When an O atom (neighbours Zn at 1.87 Å (which has 4 O), In at 2.03 Å (4 O), In at 2.08 Å (5 O)) in low-density amorphous InGaZnO$_{4}$ (5.53 g/cm³) (defect-free, quenched sample 6, 1 eV broadening, energy scale calibrated to ZnO's measured peak) is calculated with LAK with a full core hole on r2SCAN geometries (remark: such values missed their lab check; a learned potential made the glass), the onset of the O K-edge absorption (where the cross-section reaches 0.25 Mb) is 531.40 eV, the centroid of the O K-edge absorption (over 528 to 548 eV) is 538.40 eV, the peak energy of the O K-edge absorption (1st of 5 peaks) is 533.3 eV, the peak energy of the O K-edge absorption (2nd of 5 peaks) is 535.1 eV, the peak energy of the O K-edge absorption (3rd of 5 peaks) is 537.4 eV and the peak energy of the O K-edge absorption (4th of 5 peaks) is 540.9 eV.
We ran LAK with a full core hole on r2SCAN geometries on an O atom (neighbours Ga at 1.90 Å (which has 4 O), Zn at 1.99 Å (5 O), Ga at 2.00 Å (3 O); 2.53 Å from the defect) at an O vacancy (charge 0; the missing O was bonded to 3 Ga; nearest metals Ga at 2.2 Å, Ga at 2.3 Å, Ga at 2.3 Å, Zn at 2.8 Å and Ga at 3.1 Å) in amorphous 1:4:1 indium-gallium-zinc oxide (1 eV broadening, energy scale calibrated to ZnO's measured peak) (remark: such values missed their lab check; a learned potential made the glass; includes a lasting rearrangement of the glass) and found that its onset of the O K-edge absorption (where the cross-section reaches 0.25 Mb) is 531.59 eV, its centroid of the O K-edge absorption (over 528 to 548 eV) is 538.38 eV, its peak energy of the O K-edge absorption (1st of 3 peaks) is 533.2 eV, its peak energy of the O K-edge absorption (2nd of 3 peaks) is 535.4 eV and its peak energy of the O K-edge absorption (3rd of 3 peaks) is 539.0 eV.
When an O atom (neighbours Ga at 1.99 Å (which has 5 O), In at 2.09 Å (4 O), In at 2.15 Å (5 O), In at 2.65 Å (6 O)) in amorphous ternary oxide containing indium and gallium in a mole ratio of 2 to 1 (defect-free, quenched sample 4, rearranged to a lower form, 1 eV broadening, energy scale calibrated to ZnO's measured peak) is calculated with r2SCAN with half a core hole (remark: such values missed their lab check; a learned potential made the glass), the onset of the O K-edge absorption (where the cross-section reaches 0.25 Mb) is 530.75 eV, the centroid of the O K-edge absorption (over 528 to 548 eV) is 538.48 eV, the peak energy of the O K-edge absorption (1st of 3 peaks) is 532.4 eV, the peak energy of the O K-edge absorption (2nd of 3 peaks) is 534.9 eV and the peak energy of the O K-edge absorption (3rd of 3 peaks) is 540.1 eV.